Calculated properties

amorphous SiO2 with 4.1×10¹⁴ OH/cm², reaction O-H* + Si(NCO)4 → O-Si(NCO)3* + HNCO, 1.45 nm² cell; rev-vdW-DF2//r²SCAN+rVV10 (remark: r2SCAN+rVV10 missed its lab check on barriers; one patch of a glass that a learned potential made; the slab has a lower form); transition-state energy (relative to the separated reactants): 0.32 eV
clean Si(100) (p(2×2), buckled dimers), one impact of a neutral 50 eV Ar atom, incident at 55° from the normal, on a line that passes 0.80 Å from Si at the top and 1.31 Å from Si 1.4 Å below the top, slab at 0 K, depths below the host's highest atom, negative above it; r²SCAN molecular dynamics (remark: one trajectory, not a mean); gain in potential energy (at 0.8 fs): -0.02 eV; gain in potential energy (at 5 fs): 0.16 eV; gain in potential energy (at 9.2 fs): 1.04 eV; gain in potential energy (at 13.5 fs): 3.48 eV; gain in potential energy (at 18 fs): 11.54 eV; gain in potential energy (at 19 fs): 13.02 eV
aqueous-phase rupture of the Si–O linkage by H3PO4 in Si(OH)3-OAs(OH)2 (a cluster mimicking oxide doped with arsenic), 3 further explicit waters, etchant at 1 mol/L, associative path; r²SCAN-D4/SMD//B3LYP-D4 (remark: this method missed its lab check); Gibbs energy barrier at 25 °C (largest rise from the reactants or any minimum reached first): 57.5 kJ/mol; log10 of the Eyring rate per bond in s⁻¹ (25 °C, 1 mol/L of etchant): 2.7
anatase TiO2 (I41/amd, tetragonal), hydrogen–nitrogen complex (H_{i}–N_{O}), charge 0, atom: O with 3 Ti at 1.89 to 2.01 Å, 3.0 Å from the defect; r2SCAN; Bader charge of O (ground state): -1.17 e; change in the Bader charge of O (from the perfect crystal): -0.01 e
pristine TiN(100), reaction MoCl5 → MoCl4* + Cl* at a full inhibitor layer of CF3COOH (bound by CF3COOH → C2O2F3* + ½ H2; 5.6 per nm²), 1.78 nm² cell, gas at 10 Pa; transition-state theory on rev-vdW-DF2//r²SCAN+rVV10 (remark: not checked against measurements; from a constrained structure, not a true saddle; the final products' energy is unknown; with estimated vibrations); log10 of the net rate per site in s⁻¹, ignoring competing reactions (250 °C): -29.9; log10 of the net rate per site in s⁻¹, ignoring competing reactions (400 °C): -23.7; log10 of the net rate per site in s⁻¹, ignoring competing reactions (550 °C): -19.8
cubic diamond (C), hafnium on a lattice site (HfC), net spin 0 μB at charge 0 and 1 μB at charge -1; HISS (remark: such barriers missed their lab check, and real ones can be far lower); classical capture barrier from the configuration-coordinate curves (electron capture at charge 0): 0.03 eV
Si-Si bond cleavage in Si(SiH3)(OH)F-SiH3 (a cluster model of silicon) by HF2⁻ in aqueous solution, 3 further explicit waters, etchant at 1 mol/L, associative path; r²SCAN-D4/SMD//B3LYP-D4 (remark: this method missed its lab check; the change with temperature is unreliable); log10 of the Eyring rate per bond in s⁻¹ (80 °C, 1 mol/L of etchant): 4.2
anatase cell of 8 TiO2 units in which aluminum replaces 2 of the titanium atoms and chlorine replaces 2 of the oxygen atoms, lowest arrangement found, stress-free, space group P-1, the ideal anatase cell's axes a ≤ b, single domain at 0 K and fixed strain; r²SCAN+rVV10 with PBEsol's Born charges and ε∞ (remark: this method missed its lab check); permittivity between fields of ±1 MV/cm (along a): 20.6; polarization induced by 1 MV/cm (along a): 1.74 μC/cm²; energy density stored at 1 MV/cm (along a): 0.87 J/cm³
ScAl7N8 (Cm, monoclinic), cobalt interstitial defect (Co_{i}), an ordered alloy; DD-RSH-CAM (remark: a lower state may be missing; a charge may not be stable; this method missed its lab check); highest stable charge: 3 e
barium-doped Hf0.5Zr0.5O2 in the polar Pca2_1 phase, Ba on 6.25% of cation sites with compensating V_O on 3.12% of O sites, (111) film at +2% biaxial strain, one quasi-random Hf15Zr15Ba2O62 cell; r²SCAN+rVV10 (remark: the polar phase is strongly distorted); mean Born effective charge of Ba: 2.82 e; mean Born effective charge of Hf: 5.21 e; mean Born effective charge of Zr: 5.29 e; mean Born effective charge of O: -2.63 e
P-doped Σ3 (111)[1-10] coherent twin grain boundary of fcc Rh, substituting for Rh, 1.33 solute atoms per nm²; r²SCAN + Landauer transport (remark: this method missed its lab check on pure metals' clean boundaries; may not be converged); specific resistance added to the clean boundary's: 0.0823 fΩ m²; specific resistance: 0.156 fΩ m²; mean electron reflection probability: 25.7 %; Landauer conductance per area: 1.645 ×10¹⁵ S/m²
Ru adatom at a close-packed Ir(100) step; r²SCAN+rVV10 (remark: this method missed its lab check on barriers; functionals disagree on its spin); hopping barrier on the upper terrace: 1.154 eV; hopping barrier along the step's foot: 0.935 eV; barrier for descending the step by a hop, from its upper edge: 1.491 eV; Ehrlich-Schwoebel barrier by a hop (descent saddle less terrace saddle): 0.414 eV; barrier for descending the step by exchange, from its upper edge: 1.320 eV; Ehrlich-Schwoebel barrier by exchange (descent saddle less terrace saddle): 0.243 eV
4H-SiC, oxygen–nitrogen complex (O_{i}–N_{i}), 4H polytype, charge 0, spin 1/2, about Cs symmetry, nucleus: C with 1 N at 1.35 Å, 1 O at 1.36 Å and 2 Si at 1.89 Å, 1.35 Å from the atom with the most spin; PBEsol on HSE06 geometries (remark: this charge is never the stable one); isotropic ¹³C hyperfine coupling a: -7.18 MHz; axial ¹³C hyperfine coupling b (A∥ = a + 2b): 18.5 MHz; net spin on the atom (in its Voronoi cell): 0.151 electrons
gas-phase dissociative ionization e⁻ + YMeCl2 → YMeCl⁺ + Cl + 2 e⁻; r²SCAN-D4//ωB97X-D3(BJ) (remark: not checked against measurements); thermochemical threshold energy at 0 K: 11.43 eV
planar-constrained hexagonal h-Al0.67Sc0.33N with 16.7% of the cations replaced by Lu, stress-free, one quasi-random Al24Sc16Lu8N48 cell; HSE06 on r²SCAN+rVV10 geometries (remark: this method missed its lab check); calculated band gap (counting any defect levels): 2.17 eV
reaction Ru(C6H6)(tmm)* + O* → Ru(C6H6)* + CH2C(CH2)CH2O* on Ru(0001), tmm: trimethylenemethane; r²SCAN+rVV10//rev-vdW-DF2 (remark: this method puts whole depositions too far uphill); reaction energy (each species adsorbed separately): -1.64 eV
monoclinic HfO2 (P21/c), interstitial Au, net spin 1 μB at charge 0 and 0 μB at charge -1; HSE06 (remark: one charge is never the lowest (negative U); one vibration describes it poorly; the host also self-traps holes; such barriers missed their lab check, and real ones can be far lower); classical capture barrier from the configuration-coordinate curves (hole capture at charge -1): 2.05 eV; Marcus capture barrier (hole capture at charge -1): 0.84 eV
monoclinic HfO2(001) film on an amorphous SiO2 substrate, Si atom (bonded to 4 O at 1.59 to 1.69 Å; 5.5 Å from the defect's centre; 1.2 Å into the amorphous SiO2 from the interface) at interstitial H (charge +1; 0.4 Å into the amorphous SiO2 from the interface) in a stack; HSE06 ΔSCF (remark: atoms' shifts narrowly missed their lab check; one small model of the interface; the frozen core made Si's shifts 12% too large in test molecules); core-level Si 2p binding-energy shift (relative to the mean line inside the amorphous SiO2 without the defect): 0.11 eV
the reaction NO* → N* + O* on Si-terminated tetragonal MoSi2(112); optB88-vdW//rev-vdW-DF2 (remark: the same calculation in rev-vdW-DF2 missed its lab check; the surface itself rearranges); activation barrier from the adsorbed reactant: 0.12 eV
F-terminated α-Al2O3(0001) (10.2 F/nm²), ligand transfer F* + AlCl(CH3)2 → Cl* + AlF(CH3)2, which hands Cl to a top Al atom (originally bonded to 2 O and 2 F), 1.37 nm² cell; ωB97M-V//r²SCAN+rVV10 (remark: r2SCAN+rVV10 missed its lab check on barriers; a higher saddle may lie on the way; a lower path may exist; the starting site has a lower form); activation barrier (from the adsorbed state): 0.09 eV; transition-state energy (relative to the separated reactants): -1.66 eV; reverse barrier (from the adsorbed products): 0.35 eV; overall barrier (largest rise from any state to a later one, desorption included): 1.97 eV
AlN(0001) fully covered by NH2 and NH3 in a 3:1 ratio, one per top Al site, bis(acetylacetonato)dicarbonylruthenium adsorbed, 1.00 nm² cell; r²SCAN+rVV10 (remark: not checked against measurements; crowded by its periodic images; the polar slab has an unscreened field); molecular adsorption energy (negative if bound): -0.75 eV
gaseous RuBr(CO)2⁻, anion of: bromodicarbonylruthenium; ωB97M-V//ωB97X-D3(BJ); ground-state spin multiplicity: 1
HCl-adsorbed GaN(10-10) (surface density 3.0 HCl nm⁻², no preadsorbed species), reaction HCl(g) → HCl(surface, split or whole), 0.99 nm² cell; rev-vdW-DF2//r²SCAN+rVV10 (remark: not checked against measurements); mean reaction energy (from zero up to this coverage): -2.95 eV; mean reaction energy (from 2.0 per nm² up to this coverage): -2.70 eV
amorphous phase of In-Ga-Zn-O with 2:2:1 cation stoichiometry, O atom (neighbours Ga at 1.93 Å (which has 6 O), In at 2.14 Å (6 O), In at 2.17 Å (5 O), In at 2.27 Å (6 O); 2.45 Å from the defect) at interstitial H (charge -1; as H on metal; nearest metals Zn at 1.9 Å, In at 1.9 Å, In at 2.1 Å, In at 3.2 Å and In at 3.3 Å); r2SCAN (remark: not checked against measurements; a learned potential made the glass; usually not the lowest form at this charge; without the cell's charged background, about 0.2 eV higher per unit of positive charge; with the core hole its sign may differ); initial-state O 1s binding-energy shift (relative to its element's mean in the defect-free film): -0.32 eV; initial-state O 1s binding-energy shift (relative to the same atom without the defect): -0.51 eV
low-density a-InGaZnO4 model with ρ = 5.53 g·cm⁻³, Ga atom (bonded to 5 O at 1.88 to 2.02 Å), defect-free, quenched sample 8; HSE06 on r²SCAN geometries (remark: such values missed their lab check; a learned potential made the glass); quadrupole coupling C_Q of ⁷¹Ga: -14.2 MHz
amorphous Ga-Zn oxide (Ga:Zn = 2:1), Ga atom (with a share of the trapped electrons; neighbours O at 1.89, 1.95, 2.00 and 2.02 Å; nearest metal Ga at 2.57 Å; 1.74 Å from the defect) at an O vacancy (charge 0; the missing O was bonded to 3 Ga; nearest metals Ga at 1.6 Å, Ga at 1.7 Å, Ga at 2.4 Å, Ga at 2.8 Å and Zn at 3.1 Å); LAK on r²SCAN geometries (remark: such values missed their lab check; a learned potential made the glass; includes a lasting rearrangement of the glass); quadrupole coupling C_Q of ⁷¹Ga: 18.8 MHz; field-gradient asymmetry η: 0.29
SiClCH3(a) → SiCH3(a) + Cl(a) on the Ni(111) facet; r²SCAN+rVV10//rev-vdW-DF2 (remark: not checked against measurements); reaction energy (each species adsorbed separately): -0.59 eV
gas-phase dissociative ionization e⁻ + SiH3(iBu) → SiH3⁺ + iBu + 2 e⁻; r²SCAN-D4//ωB97X-D3(BJ) (remark: not checked against measurements); thermochemical threshold energy at 0 K: 11.61 eV
Cu (Fm-3m, cubic), free-standing 0.51 nm thick (110) film, 4 atomic layers; RPBE on rescaled r²SCAN geometries (remark: this method missed its lab check on elements' work functions); work function: 4.23 eV
non-crystalline Ga-Zn oxide of metal composition Ga:Zn = 5:1, O atom (bonded to 2 Ga and 1 Zn at 1.87 to 1.88 Å), defect-free, quenched sample 2; r²SCAN with semicore states (remark: such values missed their lab check; a learned potential made the glass); quadrupole coupling C_Q of ¹⁷O: 5.43 MHz
Si-terminated NiSi2(111) (CaF2 structure) after random O deposition to an areal density of 4.0 atoms/nm² and a post-deposition anneal, mean of 2 samples, cut with its top layer 0.78 Å above the next (Ni) layer, 151 Å² surface cell; r²SCAN + Boltzmann transport (remark: this method missed its lab check on pure metals); diffuseness 1 - p of electron scattering (share of drift momentum lost, 0 if specular): 0.722; added resistivity times thickness per surface of a thick film: 21.91 μΩ cm nm
an isolated pair of neutral Ge and Sn atoms, lowest electronic state found, spin-unrestricted; scalar-relativistic r²SCAN; expectation value of S² (2.2 Å apart): 2.01